Calculated properties

When Cu(hfac)(vtms) adsorbed on Al-terminated θ-CuAl2(001) precovered with 5.5 C2H5 per nm² (1.83 nm² cell, hfac: hexafluoroacetylacetonate, vtms: vinyltrimethylsilane, SiC5H12) is calculated with rev-vdW-DF2 (remark: this method missed its lab check on clean surfaces; the surface itself rearranges; it may split as it lands), the Ead (negative = bound) is -0.85 eV.